Relaxed structures from a DFT study of a Si vacancy near the interface of ZrO2/SiO2 on Si(001)

They can include metastable forms and reference structures, such as a clean host or a free molecule. Learned potentials proposed many of the starting structures, and made any amorphous part.

A periodic cell (H4O130Si121Zr33), relaxed in HSE06:
288
Lattice="10.8885 0 0 0 10.8885 0 1.0815 -0.3679 38.1182" pbc="T T T"
O 2.824 2.697 0.164
O 8.284 8.087 0.224
Si 4.004 3.816 0.298
Si 9.43 9.235 0.284
Si 1.567 1.695 0.419
Si 1.97 7.016 0.383
Si 4.065 9.356 0.434
Si 7.166 6.944 0.502
Si 7.477 1.762 0.581
Si 9.138 3.535 0.626
Si 2.787 0.018 1.624
Si 0.203 8.105 1.552
Si 5.636 2.739 1.66
Si 2.988 5.424 1.724
Si 8.441 10.869 1.727
Si 8.26 5.347 1.8
Si 5.591 8.156 1.75
Si 0.064 2.719 1.854
Si 4.229 1.343 2.979
Si 9.735 6.752 2.995
Si 1.485 9.495 3.001
Si 1.514 4.119 3.07
Si 4.299 6.764 3.134
Si 6.988 9.533 3.053
Si 9.74 1.258 3.2
Si 6.88 4.065 3.161
Si 5.578 -0.012 4.381
Si 2.881 2.699 4.372
Si 8.298 2.668 4.44
Si 0.154 5.444 4.434
Si 8.353 8.117 4.366
Si 2.863 8.15 4.384
Si 5.596 5.422 4.538
Si 0.207 10.794 4.495
Si 1.561 1.33 5.782
Si 6.927 1.321 5.778
Si 4.195 4.04 5.8
Si 9.674 4.053 5.778
Si 1.503 6.806 5.767
Si 7.007 6.791 5.808
Si 9.681 9.448 5.784
Si 4.229 9.509 5.758
Si 8.304 -0.062 7.094
Si 5.573 2.68 7.133
Si 11.049 2.68 7.114
Si 2.835 5.431 7.112
Si 5.597 8.15 7.12
Si 2.891 -0.028 7.163
Si 8.339 5.41 7.179
Si 11.04 8.12 7.158
Si 9.679 1.286 8.438
Si 4.249 1.333 8.528
Si 6.926 4.033 8.491
Si 1.495 4.073 8.474
Si 4.192 6.793 8.455
Si 9.7 6.78 8.546
Si 1.506 9.484 8.509
Si 6.964 9.495 8.488
Si 10.992 -0.077 9.846
Si 8.305 2.616 9.783
Si 2.86 2.73 9.825
Si 5.521 5.42 9.793
Si 5.619 -0.049 9.857
Si 11.07 5.42 9.884
Si 2.873 8.14 9.881
Si 8.314 8.154 9.879
Si 1.493 1.325 11.097
Si 9.644 4.004 11.1
Si 6.869 6.78 11.133
Si 6.998 1.265 11.229
Si 4.188 4.1 11.226
Si 4.282 9.49 11.225
Si 1.535 6.78 11.282
Si 9.636 9.506 11.31
Si 8.049 5.189 12.346
Si 2.948 0.091 12.436
Si 10.98 2.626 12.425
Si 5.784 2.862 12.429
Si 5.624 8.111 12.626
Si 10.961 8.063 12.618
Si 2.928 5.484 12.702
Si 8.276 -0.047 12.762
O 6.931 4.023 12.847
Si 1.394 4.023 13.746
Si 1.559 9.577 13.755
Si 4.359 1.438 13.898
Si 9.423 6.588 13.862
Si 9.584 1.517 13.991
Si 4.417 6.764 14.154
Si 6.931 9.391 14.167
Si 2.612 2.548 15.05
Si 10.564 4.936 15.042
Si 0.46 0.273 15.149
Si 3.243 8.739 15.22
Si 5.043 10.418 15.189
Si 8.672 3.432 15.325
O 7.36 4.479 15.352
Si 6.392 5.834 15.51
Si 8.017 7.624 15.486
O 1.604 1.367 15.557
H 11.201 5.537 16.228
O 3.041 3.362 16.395
H 5.344 -0.081 16.599
O 8.4 2.471 16.622
O 11.131 10.344 16.558
O 2.423 8.712 16.682
O 5.548 5.635 16.895
O 8.732 7.865 16.989
Si 1.219 9.45 17.513
Si 2.69 3.452 17.968
Si 8.032 2.811 18.161
O 6.63 3.613 18.155
O 1.201 4.1 18.194
Si 5.492 4.75 18.238
O 10.113 5.957 18.175
Si 9.729 7.524 18.243
O 11.108 8.362 18.174
O 2.735 1.977 18.61
O 3.967 4.283 18.552
O 9.396 3.531 18.696
O 1.923 10.347 18.667
Si 10.655 4.576 18.826
O 7.657 1.5 18.998
Si 2.092 0.823 19.529
O 5.984 5.664 19.47
O 9.006 7.812 19.699
O 0.607 1.346 19.951
O 6.733 10.133 20.047
Si 7.622 0.587 20.325
O 10.879 4.815 20.393
O 9.2 0.272 20.592
O 2.97 0.612 20.868
Si 6.435 5.229 20.961
Si 10.472 1.071 21.148
O 7.883 4.572 21.193
Si 9.231 8.036 21.298
Zr 6.041 8.842 21.364
O 5.341 4.177 21.563
O 7.112 1.276 21.688
O 6.419 6.692 21.671
O 10.421 8.974 21.675
O 3.32 5.788 21.779
Zr 9.775 4.508 21.94
O 10.101 2.444 21.99
O 4.207 8.259 21.989
O 7.899 8.628 22.118
O 2.89 3.186 22.233
O 9.353 6.632 22.152
Si 3.94 4.391 22.303
O 1.616 7.718 22.251
O 11.17 0.321 22.409
Si 3.081 7.213 22.486
O 5.458 10.298 22.651
Zr 3.155 1.064 22.792
Zr 0.751 9.25 23.209
O 11.334 4.847 23.278
O 2.649 9.995 23.36
Zr 7.631 6.687 23.462
Zr 6.627 0.903 23.59
O 4.9 1.937 23.654
O 1.661 1.855 23.842
O 3.902 4.603 23.956
O 8.907 4.922 24.05
O 6.521 5.054 23.963
Zr 10.488 1.57 24.059
O 8.464 2.032 24.097
O 3.399 7.229 24.151
O 5.934 7.652 24.205
Zr 4.493 9.242 24.24
Zr 1.897 3.861 24.282
O 11.527 7.86 24.781
O 10.682 10.642 24.837
Zr 10.474 6.064 24.868
O 8.789 7.494 24.915
O 6.282 10.205 24.975
Zr 5.078 5.957 25.121
O 3.757 0.328 25.214
Zr 7.556 3.65 25.158
O 11.042 3.093 25.367
O 6.613 1.724 25.606
O 1.423 5.506 25.597
Zr 4.571 2.211 25.809
O 2.755 3.044 26.015
O 5.631 4.035 26.071
O 3.756 8.79 26.148
Zr 2.195 7.342 26.151
O 6.751 6.29 26.468
O 8.646 9.793 26.644
O 9.823 6.022 26.737
O 3.802 6.053 26.652
Zr 6.854 -0.209 26.861
Zr 8.342 7.611 26.917
Zr 10.567 10.446 26.914
O 1.511 0.803 27
O 1.325 9.149 27.017
Zr 3.072 10.489 27.046
O 8.031 3.77 27.056
O 9.97 1.482 27.166
Zr 0.976 2.745 27.274
O 4.756 0.928 27.467
O 6.529 8.864 27.698
Zr 6.54 4.931 28.034
O 1.948 6.901 28.204
O 10.012 7.962 28.159
O 7.298 1.16 28.301
O 10.426 3.939 28.341
Zr 8.928 2.502 28.549
O 2.282 3.782 28.461
O 4.945 3.702 28.616
Zr 3.401 5.484 28.65
O 8.064 6.198 28.695
Zr 9.993 5.884 28.9
O 5.243 6.417 28.994
O 2.832 9.706 29.031
O 10.661 10.356 29.011
Zr 0.87 8.534 29.135
Zr 5.633 1.898 29.345
O 0.914 1.893 29.523
Zr 5.804 8.353 29.541
O 7.33 3.465 29.564
O 5.441 10.518 29.811
O 3.753 1.529 30.031
O 11.088 6.966 30.268
O 9.269 1.864 30.439
Zr 2.365 2.976 30.36
O 2.898 5.118 30.526
O 7.409 8.233 30.542
Zr 10.909 0.494 30.75
Zr 3.647 10.385 30.684
O 9.573 4.646 30.933
O 0.936 9.378 31.047
O 4.47 8.509 31.076
O 5.87 2.501 31.418
Zr 7.942 3.251 31.572
O 1.969 0.879 31.766
O 1.083 3.697 31.85
Si 7.729 8.421 32.113
O 3.539 3.403 32.222
Si 10.605 4.508 32.156
O 7.088 4.939 32.255
Zr 11.18 7.899 32.326
O 9.896 0.089 32.449
O 2.439 7.229 32.433
O 9.192 7.869 32.371
O 7.476 9.965 32.493
Zr 2.544 5.197 32.637
Si 4.848 2.605 32.683
O 7.845 1.717 32.807
O 11.255 5.837 32.785
O 6.541 7.596 32.935
O 3.211 9.854 32.876
O 4.264 1.128 33.05
Si 8.428 0.251 33.1
O 4.759 5.963 33.145
Si 2.752 0.491 33.156
Zr 4.085 7.977 33.157
O 9.804 3.608 33.277
Si 6.403 5.951 33.275
O 5.436 3.305 34.034
O 11.185 8.72 34.132
O 1.921 0.791 34.471
O 2.441 5.22 34.593
O 8.276 0.068 34.721
O 7.205 5.834 34.686
Si 10.001 3.436 34.931
O 3.426 7.619 35.007
O 11.521 2.881 35.285
O 8.809 2.497 35.443
O 9.262 7.449 35.438
O 3.49 2.511 35.518
O 9.638 4.9 35.499
Si 1.959 1.937 35.626
Si 5.114 2.775 35.556
Si 2.447 6.46 35.627
Si 10.749 8.131 35.561
Si 7.823 1.237 35.737
O 6.212 1.561 35.689
Si 8.487 6.047 35.668
O 11.833 6.99 35.916
O 5.423 3.762 36.818
O 10.783 9.198 36.813
O 1.863 1.225 37.078
O 2.857 5.872 37.085
O 8.146 0.77 37.238
O 7.84 5.984 37.154
H 5.795 9.559 37.342
H 10.696 3.581 37.411
O 4.057 7.862 38.085

A periodic cell (H4O130Si121Zr33, charge -1, net moment 1 μB), relaxed in HSE06:
288
Lattice="10.8885 0 0 0 10.8885 0 1.0815 -0.3679 38.1182" pbc="T T T"
O 2.845 2.711 0.154
O 8.307 8.1 0.213
Si 4.024 3.831 0.307
Si 9.451 9.251 0.293
Si 1.589 1.711 0.436
Si 1.993 7.037 0.397
Si 4.088 9.372 0.449
Si 7.19 6.962 0.517
Si 7.497 1.78 0.598
Si 9.161 3.554 0.639
Si 2.813 0.036 1.641
Si 0.228 8.129 1.566
Si 8.466 -0.001 1.739
Si 5.658 2.76 1.675
Si 3.014 5.443 1.734
Si 8.29 5.37 1.815
Si 5.618 8.177 1.765
Si 0.09 2.742 1.868
Si 4.254 1.364 2.999
Si 9.765 6.777 3.015
Si 1.51 9.517 3.021
Si 1.543 4.142 3.086
Si 4.326 6.784 3.149
Si 7.014 9.555 3.07
Si 9.766 1.28 3.213
Si 6.908 4.089 3.176
Si 5.608 0.012 4.403
Si 2.909 2.724 4.394
Si 8.383 8.145 4.388
Si 2.893 8.173 4.403
Si 8.329 2.694 4.457
Si 0.192 5.473 4.455
Si 0.235 10.821 4.514
Si 5.628 5.448 4.555
Si 1.586 1.359 5.806
Si 6.956 1.35 5.799
Si 4.23 4.065 5.819
Si 9.71 4.081 5.794
Si 1.541 6.833 5.796
Si 7.038 6.817 5.828
Si 4.261 9.53 5.781
Si 9.71 9.481 5.809
Si 8.334 -0.024 7.123
Si 11.082 2.717 7.144
Si 2.882 5.457 7.141
Si 5.635 8.177 7.15
Si 2.926 0.004 7.182
Si 5.607 2.71 7.16
Si 8.376 5.436 7.194
Si 11.069 8.151 7.18
Si 9.695 1.339 8.473
Si 1.542 4.104 8.505
Si 6.972 4.061 8.514
Si 4.253 6.803 8.496
Si 1.538 9.521 8.526
Si 6.996 9.531 8.517
Si 4.279 1.363 8.555
Si 9.73 6.81 8.568
Si 8.324 2.662 9.848
Si 5.6 5.436 9.847
Si 5.664 0.003 9.887
Si 11.024 -0.023 9.856
Si 2.92 2.777 9.869
Si 11.097 5.442 9.902
Si 2.912 8.166 9.881
Si 8.337 8.176 9.902
Si 1.514 1.38 11.121
Si 9.647 4.085 11.15
Si 6.964 6.773 11.204
Si 4.313 9.517 11.222
Si 6.977 1.348 11.302
Si 4.321 4.076 11.284
Si 1.575 6.811 11.28
Si 9.666 9.553 11.304
Si 2.947 0.094 12.433
Si 10.992 2.695 12.451
Si 8.166 5.273 12.517
Si 3.005 5.498 12.648
Si 5.654 8.131 12.619
Si 11.03 8.149 12.606
Si 5.823 2.87 12.658
Si 8.279 -0.024 12.757
Si 1.494 4.07 13.723
Si 1.586 9.62 13.749
Si 9.552 6.733 13.829
Si 4.331 1.385 13.869
Si 9.577 1.542 13.981
Si 4.429 6.781 14.129
Si 6.943 9.401 14.172
Si 2.633 2.532 15.028
Si 10.868 5.249 15.032
Si 0.453 0.3 15.14
Si 3.253 8.744 15.21
Si 5.046 10.413 15.191
Si 8.481 3.302 15.322
O 7.206 4.375 15.317
Si 8.037 7.608 15.445
Si 6.37 5.808 15.45
O 1.563 1.418 15.573
O 9.805 4.18 15.734
H 0.74 5.957 16.09
O 3.083 3.332 16.385
O 11.125 10.35 16.544
H 5.331 -0.073 16.602
O 8.121 2.317 16.583
O 2.419 8.71 16.676
O 5.546 5.669 16.877
O 8.699 7.865 16.984
Si 1.206 9.443 17.487
Si 2.655 3.451 17.929
Si 7.9 2.759 18.113
O 1.134 4.044 18.102
O 10.091 5.932 18.104
O 6.521 3.599 18.186
Si 5.426 4.779 18.205
Si 9.718 7.501 18.201
O 11.093 8.353 18.155
O 3.888 4.346 18.531
O 2.722 1.998 18.629
O 9.293 3.482 18.58
Si 10.569 4.507 18.698
O 1.899 10.345 18.656
O 7.561 1.489 19.03
Si 2.069 0.822 19.508
O 5.928 5.676 19.461
O 9.013 7.763 19.685
O 0.585 1.339 19.949
O 6.708 10.097 20.06
Si 7.589 0.559 20.328
O 10.787 4.714 20.288
O 9.174 0.254 20.568
O 2.941 0.599 20.858
Si 6.398 5.207 20.931
Si 10.444 1.051 21.132
O 7.85 4.562 21.179
Si 9.219 7.999 21.278
Zr 6.018 8.802 21.358
O 5.313 4.151 21.547
O 7.102 1.231 21.711
O 6.379 6.658 21.673
O 10.39 8.952 21.68
O 3.291 5.767 21.779
Zr 9.758 4.484 21.879
O 10.064 2.415 21.988
O 4.178 8.239 22.001
O 9.35 6.598 22.145
O 7.879 8.576 22.1
O 2.864 3.167 22.229
Si 3.918 4.37 22.293
O 1.587 7.694 22.255
O 11.14 0.3 22.398
Si 3.052 7.189 22.487
O 5.443 10.261 22.655
Zr 3.129 1.042 22.771
O 11.306 4.814 23.249
Zr 0.724 9.235 23.204
Zr 7.609 6.643 23.44
O 2.626 9.978 23.359
Zr 6.603 0.869 23.597
O 4.875 1.907 23.652
O 1.638 1.83 23.831
O 3.882 4.579 23.949
Zr 10.463 1.554 24.041
O 8.879 4.895 24.049
O 6.494 5.02 23.963
O 8.44 2.004 24.108
O 3.371 7.204 24.153
O 5.911 7.618 24.198
Zr 4.472 9.211 24.234
Zr 1.872 3.838 24.263
Zr 10.449 6.041 24.841
O 11.498 7.844 24.778
O 10.662 10.629 24.835
O 8.759 7.469 24.898
O 6.258 10.172 24.985
Zr 5.056 5.931 25.118
O 3.739 0.301 25.224
Zr 7.537 3.627 25.154
O 11.023 3.071 25.359
O 6.586 1.698 25.611
O 1.399 5.486 25.572
Zr 4.546 2.188 25.802
O 2.732 3.026 26.006
O 5.61 4.012 26.077
Zr 2.167 7.32 26.143
O 3.731 8.762 26.146
O 6.728 6.273 26.468
O 3.775 6.029 26.649
O 8.628 9.777 26.639
O 9.809 6.011 26.721
Zr 6.835 -0.224 26.863
Zr 8.326 7.59 26.9
Zr 10.549 10.431 26.909
O 1.496 0.786 27.005
O 1.306 9.133 27.016
Zr 3.056 10.466 27.044
O 8.013 3.753 27.054
O 9.957 1.467 27.171
Zr 0.962 2.729 27.264
O 4.735 0.915 27.472
O 6.512 8.85 27.701
Zr 6.524 4.915 28.032
O 9.996 7.949 28.149
O 1.919 6.878 28.197
O 7.283 1.147 28.304
O 10.414 3.927 28.334
Zr 8.914 2.492 28.548
O 2.269 3.766 28.458
O 4.93 3.692 28.628
Zr 3.384 5.471 28.648
O 8.053 6.182 28.687
Zr 9.984 5.876 28.887
O 5.227 6.407 28.992
O 2.819 9.684 29.032
O 10.646 10.342 29.013
Zr 0.853 8.522 29.132
Zr 5.619 1.886 29.348
O 0.904 1.882 29.531
Zr 5.794 8.34 29.544
O 7.32 3.456 29.565
O 5.426 10.506 29.814
O 3.741 1.516 30.036
O 11.07 6.958 30.264
O 9.258 1.852 30.438
Zr 2.355 2.967 30.362
O 2.881 5.108 30.526
O 7.4 8.228 30.547
Zr 3.631 10.37 30.686
Zr 10.899 0.483 30.751
O 9.569 4.632 30.934
O 0.93 9.368 31.046
O 4.461 8.498 31.078
O 5.863 2.493 31.42
Zr 7.935 3.245 31.574
O 1.961 0.868 31.773
O 1.079 3.685 31.856
Si 7.726 8.417 32.117
O 3.537 3.398 32.224
Si 10.601 4.497 32.157
O 7.087 4.934 32.262
Zr 11.177 7.891 32.331
O 2.437 7.219 32.435
O 9.189 7.864 32.37
O 9.891 0.086 32.454
O 7.474 9.959 32.502
Zr 2.539 5.188 32.646
Si 4.844 2.599 32.688
O 7.84 1.711 32.807
O 11.252 5.828 32.782
O 6.539 7.591 32.94
O 3.207 9.848 32.878
Si 8.425 0.248 33.111
O 4.259 1.122 33.051
Si 2.748 0.485 33.163
O 4.761 5.957 33.154
Zr 4.084 7.969 33.162
O 9.802 3.603 33.283
Si 6.405 5.945 33.286
O 5.438 3.299 34.035
O 11.185 8.718 34.13
O 1.925 0.788 34.482
O 2.443 5.224 34.599
O 8.276 0.071 34.73
O 7.21 5.834 34.694
Si 10.005 3.437 34.939
O 3.424 7.623 35.006
O 11.526 2.879 35.284
O 8.809 2.499 35.442
O 9.266 7.453 35.435
O 3.495 2.516 35.514
O 9.643 4.904 35.498
Si 1.966 1.936 35.639
Si 5.119 2.779 35.566
Si 2.449 6.464 35.638
Si 10.752 8.137 35.568
O 6.216 1.562 35.695
Si 8.493 6.052 35.68
Si 7.827 1.24 35.753
O 11.832 6.989 35.912
O 5.435 3.773 36.815
O 10.798 9.207 36.81
O 1.879 1.232 37.09
O 2.866 5.891 37.095
O 7.855 5.994 37.166
O 8.159 0.784 37.251
H 10.709 3.593 37.417
H 5.815 9.575 37.353
O 4.084 7.877 38.083

A periodic cell (H4O130Si121Zr33, charge -2), relaxed in HSE06:
288
Lattice="10.8885 0 0 0 10.8885 0 1.0815 -0.3679 38.1182" pbc="T T T"
O 2.867 2.683 0.157
O 8.334 8.069 0.219
Si 4.042 3.808 0.328
Si 9.47 9.229 0.315
Si 2.012 7.019 0.413
Si 1.608 1.689 0.455
Si 7.209 6.941 0.541
Si 4.11 9.349 0.488
Si 7.511 1.758 0.618
Si 9.179 3.531 0.669
Si 0.25 8.108 1.593
Si 2.829 0.012 1.674
Si 5.674 2.735 1.705
Si 8.309 5.347 1.846
Si 3.028 5.419 1.754
Si 5.641 8.15 1.802
Si 8.48 10.862 1.762
Si 0.111 2.715 1.894
Si 4.274 1.337 3.038
Si 9.79 6.753 3.05
Si 1.565 4.114 3.119
Si 1.532 9.489 3.059
Si 7.039 9.529 3.108
Si 9.787 1.249 3.241
Si 6.931 4.059 3.211
Si 4.346 6.75 3.179
Si 5.632 -0.018 4.447
Si 2.931 2.698 4.436
Si 2.918 8.14 4.443
Si 8.41 8.122 4.43
Si 8.352 2.659 4.498
Si 0.218 5.445 4.494
Si 5.649 5.416 4.592
Si 0.254 10.793 4.552
Si 1.605 1.33 5.849
Si 9.734 4.051 5.836
Si 1.575 6.796 5.846
Si 4.29 9.492 5.828
Si 6.983 1.314 5.852
Si 4.26 4.031 5.867
Si 7.063 6.788 5.866
Si 9.736 9.454 5.861
Si 8.359 -0.059 7.191
Si 2.954 -0.026 7.22
Si 0.217 2.692 7.196
Si 5.636 2.677 7.216
Si 2.923 5.422 7.201
Si 8.392 5.404 7.237
Si 0.208 8.113 7.227
Si 5.669 8.14 7.206
Si 9.704 1.334 8.537
Si 4.308 1.321 8.608
Si 6.994 4.036 8.579
Si 1.583 4.065 8.564
Si 4.313 6.752 8.569
Si 9.751 6.768 8.612
Si 1.573 9.486 8.563
Si 7.028 9.481 8.596
Si 11.05 -0.048 9.877
Si 2.966 2.74 9.938
Si 8.336 2.661 9.938
Si 11.12 5.401 9.944
Si 2.965 8.136 9.916
Si 5.703 -0.022 9.955
Si 5.641 5.379 9.969
Si 8.358 8.098 9.987
Si 1.542 1.333 11.157
Si 9.687 4.075 11.245
Si 1.614 6.779 11.285
Si 4.366 9.465 11.282
Si 9.693 9.537 11.318
Si 6.963 1.361 11.392
Si 4.372 3.989 11.413
Si 7.04 6.665 11.363
Si 2.973 0.047 12.469
Si 11.001 2.616 12.502
Si 11.124 8.183 12.585
Si 2.986 5.443 12.676
Si 5.709 8.076 12.699
Si 8.325 -0.015 12.761
Si 8.31 5.231 12.773
Si 5.87 2.828 12.905
Si 1.454 4.03 13.767
Si 9.704 6.846 13.846
Si 1.623 9.611 13.796
Si 4.304 1.331 13.921
Si 9.53 1.555 14.057
Si 4.42 6.695 14.137
Si 6.991 9.458 14.182
Si 8.121 3.631 15.036
Si 2.606 2.502 15.066
Si 10.805 5.231 15.053
Si 0.437 0.276 15.189
Si 3.297 8.678 15.222
Si 5.058 10.373 15.225
Si 6.26 5.392 15.387
Si 8.264 7.836 15.455
O 1.532 1.404 15.643
O 9.545 4.324 15.644
O 7.146 6.714 15.818
H 0.705 5.796 16.175
O 7.737 2.664 16.405
O 3.044 3.327 16.419
H 5.327 -0.136 16.647
O 11.179 10.281 16.59
O 2.49 8.652 16.708
O 5.368 5.18 16.778
O 8.932 8.133 16.965
Si 1.285 9.387 17.513
Si 2.555 3.433 17.939
Si 7.779 2.776 17.997
O 1.025 4.007 18.072
O 10.012 5.965 18.079
Si 9.796 7.561 18.203
Si 5.295 4.631 18.259
O 11.237 8.29 18.262
O 6.387 3.459 18.501
O 9.189 3.489 18.463
O 2.639 1.971 18.613
Si 10.455 4.506 18.617
O 3.745 4.3 18.658
O 1.971 10.295 18.685
O 7.67 1.375 18.819
O 5.829 5.693 19.392
Si 2.038 0.792 19.497
O 9.041 7.817 19.672
O 11.421 1.265 19.916
O 6.674 10.111 19.995
Si 7.557 0.587 20.21
O 10.675 4.692 20.22
O 9.109 0.255 20.61
O 2.909 0.625 20.861
Si 6.344 5.231 20.853
Si 10.403 1.045 21.117
O 7.802 4.612 21.157
Si 9.203 8.027 21.263
Zr 5.993 8.815 21.283
O 5.275 4.181 21.517
O 7.008 1.302 21.568
O 6.331 6.679 21.613
O 10.35 8.988 21.718
Zr 9.711 4.495 21.834
O 3.256 5.802 21.761
O 10.045 2.428 21.956
O 4.16 8.273 22.009
O 9.335 6.62 22.125
O 7.838 8.583 22.057
O 2.82 3.206 22.215
O 1.563 7.731 22.246
Si 3.885 4.401 22.264
O 11.126 0.329 22.392
Si 3.027 7.221 22.475
O 5.455 10.271 22.598
Zr 3.083 1.077 22.751
O 11.27 4.832 23.217
Zr 0.708 9.27 23.205
Zr 7.571 6.646 23.38
O 2.615 10.01 23.351
Zr 6.576 0.919 23.481
O 4.843 1.926 23.6
O 1.603 1.868 23.822
O 3.858 4.603 23.925
O 6.461 5.034 23.943
Zr 10.436 1.587 24.016
O 8.407 2.026 24.042
O 8.845 4.91 24.023
O 3.345 7.224 24.14
Zr 1.843 3.874 24.237
O 5.891 7.628 24.177
Zr 4.471 9.234 24.187
O 10.647 -0.222 24.826
Zr 10.418 6.069 24.795
O 11.466 7.878 24.77
O 8.717 7.476 24.856
O 6.24 10.22 24.926
Zr 7.51 3.647 25.128
Zr 5.031 5.953 25.1
O 3.715 0.342 25.21
O 10.991 3.101 25.345
O 6.56 1.733 25.549
O 1.369 5.52 25.538
Zr 4.525 2.208 25.766
O 2.71 3.057 25.982
O 5.588 4.04 26.068
Zr 2.146 7.347 26.119
O 3.714 8.793 26.109
O 6.701 6.303 26.458
O 3.748 6.053 26.631
O 8.616 9.795 26.601
O 9.783 6.039 26.685
Zr 6.826 -0.19 26.799
Zr 8.309 7.608 26.859
Zr 10.537 10.45 26.893
O 1.485 0.81 26.999
O 7.991 3.772 27.032
O 1.298 9.159 27.001
Zr 3.05 10.491 27.022
O 9.943 1.486 27.158
Zr 0.948 2.753 27.239
O 4.725 0.948 27.447
O 6.487 8.901 27.672
Zr 6.507 4.937 28.013
O 9.986 7.975 28.118
O 1.897 6.898 28.178
O 7.265 1.176 28.259
O 10.396 3.952 28.313
O 2.252 3.793 28.442
Zr 8.897 2.514 28.528
O 4.915 3.724 28.627
Zr 3.37 5.498 28.632
O 8.043 6.203 28.667
Zr 9.973 5.905 28.854
O 5.211 6.442 28.972
O 2.816 9.702 29.018
O 10.636 10.362 29
Zr 0.841 8.543 29.117
Zr 5.607 1.902 29.328
O 0.892 1.909 29.528
Zr 5.785 8.377 29.52
O 7.307 3.474 29.552
O 5.417 10.54 29.808
O 3.727 1.537 30.018
O 11.051 6.98 30.243
Zr 2.349 2.993 30.346
O 9.239 1.859 30.416
O 2.87 5.132 30.512
O 7.387 8.254 30.532
Zr 10.89 0.504 30.737
Zr 3.619 10.392 30.676
O 9.565 4.633 30.939
O 0.924 9.384 31.034
O 4.462 8.525 31.066
O 5.859 2.503 31.411
Zr 7.928 3.257 31.561
O 1.953 0.882 31.767
O 1.082 3.701 31.853
Si 7.721 8.437 32.102
O 3.543 3.422 32.209
Si 10.599 4.506 32.16
O 7.089 4.944 32.267
O 9.187 7.888 32.349
Zr 11.174 7.909 32.326
O 9.89 0.104 32.445
O 2.437 7.235 32.425
O 7.473 9.978 32.494
Zr 2.539 5.204 32.639
Si 4.843 2.613 32.684
O 7.844 1.729 32.801
O 11.251 5.846 32.77
O 6.545 7.606 32.933
O 3.2 9.861 32.87
O 4.25 1.137 33.038
Si 8.425 0.265 33.107
O 4.766 5.975 33.149
Si 2.741 0.499 33.158
Zr 4.083 7.985 33.154
O 9.82 3.611 33.295
Si 6.411 5.961 33.289
O 5.435 3.3 34.038
O 11.177 8.72 34.132
O 1.927 0.796 34.483
O 2.454 5.236 34.59
O 8.283 0.081 34.724
O 7.214 5.85 34.699
Si 10.017 3.441 34.953
O 3.429 7.633 34.998
O 11.538 2.883 35.3
O 8.821 2.5 35.447
O 9.269 7.454 35.441
O 3.503 2.514 35.519
O 9.646 4.907 35.508
Si 5.128 2.776 35.574
Si 2.461 6.47 35.64
Si 10.756 8.136 35.576
O 6.228 1.561 35.69
Si 1.975 1.933 35.655
Si 8.495 6.054 35.695
Si 7.839 1.241 35.763
O 11.84 6.987 35.9
O 5.448 3.759 36.83
O 10.811 9.194 36.826
O 1.897 1.219 37.1
O 2.881 5.897 37.092
O 7.862 5.989 37.181
O 8.173 0.781 37.257
H 10.718 3.567 37.441
H 5.841 9.556 37.395
O 4.113 7.854 38.102
